First-principles data

β-Si3N4(0001) with 6.0 Si-H and 6.0 NH per nm², reaction N-H* + RuCp2 → N-Ru(C5H5)* + CpH (RuCp2 = bis(cyclopentadienyl)ruthenium), 1.50 nm² cell
functional: optB88-vdW//r2SCAN+rVV10
remark: r2SCAN+rVV10 missed its lab check on barriers
surface reaction barrier starting from the adsorbed state: 2.96 eV
TS energy relative to separated reactants: 2.23 eV

Cu2O(100) with 5.6 bridging OH per nm² (a model of copper's native oxide), carrying the product of O-H* + Mo(NtBu)2(NMe2)2 → O-Mo(NtBu)2(NMe2)* + HNMe2, H2 adsorbed, simulation cell cross-section 1.43 nm²
functional: optB88-vdW//r2SCAN+rVV10
remark: not checked against measurements
adsorption energy for molecular (undissociated) adsorption, negative if favourable: -0.12 eV

(2×1)-O/Mo(110) with 1/2 ML of O at 3-fold sites, reaction MoO2Cl2 → MoO2Cl* + Cl* at a full inhibitor layer of (dimethylamino)trimethylsilane (bound by SiMe3(NMe2) → SiC3H9* + C2H6N*; 1.1 per nm²), less one molecule per cell,, simulation cell cross-section 1.82 nm²
functional: r2SCAN+rVV10
remark: not checked against measurements; an unconfirmed saddle
TS energy relative to separated reactants: -2.27 eV
surface reaction barrier starting from the adsorbed state: 0.32 eV
inhibitor-induced shift in transition-state energy (inhibited minus uninhibited surface, each at its best site): -0.15 eV

disordered RuO2 layer on Ru(0001), with 3.8 OH per nm² (a model of ruthenium's native oxide), reaction O-H* + Hf(NMe2)4 → O-Hf(NMe2)3* + HNMe2 (Hf(NMe2)4 = tetrakis(dimethylamido)hafnium) at a full inhibitor layer of pyridine (bound by pyridine → pyridine*; 1.9 per nm²), less one molecule per cell,, 1.57 nm² cell
functional: rev-vdW-DF2//r2SCAN+rVV10
remark: not checked against measurements; its electronic state is in doubt; one patch of a glass that a learned potential made
reaction energy before product desorption, relative to the separated reactants: -2.57 eV
overall energy change of reaction from isolated reactants to isolated products: -2.32 eV

amorphous HfO2 with 6.7 OH/nm², reaction HfCl4 → HfCl3* + Cl* at a full inhibitor layer of imidazole (bound by imidazole + OH* → C3H3N2* + H2O; 3.3 per nm²), A = 1.19 nm², P = 10 Pa
functional: transition-state theory on HSE06-D3(BJ)//r2SCAN+rVV10
remark: not checked against measurements; from a constrained structure, not a true saddle; one patch of a glass that a learned potential made; the product can fall back, so it assumes a further step that takes 1 s; with estimated vibrations
log₁₀ of the net reaction rate per surface site (s⁻¹) at 150 °C, side reactions ignored: -4.8
log₁₀ of the net reaction rate per surface site (s⁻¹) at 250 °C, side reactions ignored: -3.6
log₁₀ of the net reaction rate per surface site (s⁻¹) at 350 °C, side reactions ignored: -2.9

amorphous Al2O3 with 7.2 OH/nm², reaction MoCl5 → MoCl4* + Cl* at a full inhibitor layer of phenylphosphonic acid (bound by PhPO3H2 + OH* → PC6H6O3* + H2O; 3.6 per nm²), less one molecule per cell,, simulation cell cross-section 1.11 nm²
functional: r2SCAN+rVV10
remark: an unconfirmed saddle; one patch of a glass that a learned potential made; the reference layer relaxed to a lower form; the slab has a lower form
TS bond length of the reacting Mo–O pair: 2.07 Å
TS bond length of the reacting Cl–Al pair: 2.61 Å
TS bond length of the reacting Mo–Cl pair: 2.57 Å
TS bond length of the reacting O–Al pair: 1.82 Å

bare (110) face of tungsten, H2 adsorbed on a full inhibitor layer of benzenethiol (bound by PhSH → C6H5S* + ½ H2; 2.0 per nm²), simulation cell cross-section 1.48 nm²
functional: transition-state theory on r2SCAN+rVV10
remark: this method missed its lab check on layers' densities and losses
base-10 logarithm of the Arrhenius A factor for non-dissociative desorption in s⁻¹ at 250 °C: 12.4
base-10 logarithm of the rate constant for desorption of the intact molecule in s⁻¹ at 150 °C: 12.7
base-10 logarithm of the rate constant for desorption of the intact molecule in s⁻¹ at 250 °C: 12.6
base-10 logarithm of the rate constant for desorption of the intact molecule in s⁻¹ at 350 °C: 12.6
base-10 logarithm of the rate constant for desorption of the intact molecule in s⁻¹ at 450 °C: 12.5

amorphous SiO2 with 4.1 OH/nm², reaction [C6H5O]* + Ru(tmm)(CO)3 → [C6H5O]Ru(tmm)(CO)2* + CO (Ru(tmm)(CO)3 = tricarbonyl(trimethylenemethane)ruthenium) at a full inhibitor layer of phenol (bound by phenol + OH* → C6H5O* + H2O; 4.1 per nm²), simulation cell cross-section 1.45 nm²
functional: rev-vdW-DF2//r2SCAN+rVV10
remark: not checked against measurements; from a constrained structure, not a true saddle; one patch of a glass that a learned potential made; the slab has a lower form
TS energy relative to separated reactants: 4.27 eV
surface reaction barrier starting from the adsorbed state: 4.71 eV